Simulation summary

According to r²SCAN, monoclinic CaLaMnTaO6 (Pc) has a bulk modulus of 152 GPa. At the PBEsol level, YRh2Si (P63/mmc) shows a magnetic moment of 0.00 μB/atom. According to r²SCAN, tetragonal Li2SrGeO4 (I-42m) has a bulk modulus of 92 GPa. According to r2SCAN+U, triclinic Mg2VWO6 (P1) has a volume of 10.5 Å³/atom. According to HSE06+D3, hexagonal HoHBr2 (P6_3/mmc) has a formation energy of -1.74 eV/atom. At the PBEsol level, TiNb4Mo3 (R-3m) shows a shear modulus of 68 GPa and a Young's modulus of 185 GPa. According to r2SCAN with independent particles and HSE06's gap, at long wavelengths, 2H-CuScO2 (P63/mmc) (gap: HSE06, wavelength: 589, thickness: 500) has a long-wave refractive index by independent particles of 2.19 and a long-wave birefringence by independent particles of 0.160. At the strained cells' stresses (r2SCAN) level, monoclinic Sc3InS6 (C2/c) (temperature: 900, bands: hse06, carriers: holes, doping: 19) shows a longitudinal modulus, as AMSET was given it of 103 GPa. At the strained cells' levels (r2SCAN, without spin-orbit coupling) level, monoclinic La2GaN3 (C2/c) shows an electrons' deformation potential of 1.8 eV. According to r²SCAN, the (10-10) surface of LiPd2PtB (P-62m) has a surface energy of 1.53 J/m2. At the r2SCAN+rVV10 level, monoclinic Ti2(PO4)2(SO4) (Pc) shows a density of 3.00 g/cm³, an energy above competing phases of -17 meV/atom and a cohesive energy of 5.74 eV/atom. According to HSE06, monoclinic Ra4Al2O7 (P2_1/c) has a calculated least direct gap of 4.65 eV. At the the bands' velocities (r2SCAN, with PBEsol's spin-orbit correction) level, rhombohedral TiW7 (R-3m) (spin-orbit: if heavy) shows a plasma energy in r2SCAN, with any correction for spin-orbit coupling of 5.74 eV. According to r2SCAN+rVV10, tetragonal Ag2HgI4 (P-42m) has a shear modulus of 5 GPa and a Young's modulus of 14 GPa. At the r2SCAN's bands fitted to HSE06's (with spin-orbit coupling) level, rhombohedral SnGe4Te4Se (R3m) shows a band gap of the bands used, in HSE06 with spin-orbit coupling of 0.61 eV. According to r2SCAN+U, α-Li4Zn(PO4)2 has a density of 2.91 g/cm³ and an energy above competing phases of 3 meV/atom. At the r2SCAN with the gap of HSE06, with independent particles level, monoclinic ZnRuO4 (P2/c) shows a film's extinction coefficient k at 365 nm of 1.90 and a film's refractive index n at 365 nm of 2.68. At the r²SCAN level, a (010)-oriented surface of orthorhombic BaSrPb2O6 (Pmn2_1) shows an ionization potential of 6.03 eV. According to r²SCAN, cubic TiIrBe2 (Fm-3m) has a magnetic moment of 0.00 μB/atom. At the HSE06 level, thortveitite-type Ca2As2O7 (C2/m) shows a calculated band gap of 5.71 eV. At the r2SCAN, at 300 K with vibrations level, Cu3AsSe3S (Cm) shows a volume at 300 K with vibrations by r2SCAN of 20.80 Å³ per atom. According to r²SCAN, a (211)-oriented surface of tetragonal MgAl2Te4 (I-4) has a surface energy of 0.45 J/m2. According to HSE06, monoclinic Ag2CdSiSe3S (Cm) has a calculated least direct gap of 1.59 eV and a calculated band gap with spin-orbit coupling of 1.47 eV. According to r²SCAN, anti-bixbyite Ca3N2 has a formation energy of -0.95 eV/atom. When it is measured, the formation enthalpy is -108.2 kcal/mol (298 K).